Simulation summary

Within LDA+U, TiZrPb₂O₆ [Imm2] (remark: without LO-TO splitting) is found to have a highest zone-center phonon frequency of 826 cm-1.

Within PBE+D3(BJ), Ga₂SbBi [P4mm] is found to have a formation energy of 0.02 eV/atom.